interstitial C in a stack of monoclinic HfO$_{2}$(010) between TiN(001) electrodes with 3.7 extra O per nm², in the electrode's outer plane at interface 1, 9.4×10¹³ per cm² / LAK (remark: one site in one model; another form of the defect shifts it differently; only its sign was checked against measurements) / change in the barrier to electrons at the gate electrode (positive when the effective work function goes up) 0.04 eV
Ti in place of Ta in the a-Ta$_{2}$O$_{5}$ stack between TiN(001) electrodes, with an added 5.2 O/nm², 2.6 Å from the electrode's outer plane at interface 1, at a site bonded to 1 N + 6 O, 8.6×10¹³ per cm² / PBEsol (remark: one site in one model; only its sign was checked against measurements) / change in the barrier to electrons at the gate electrode (positive when the effective work function goes up) 0.14 eV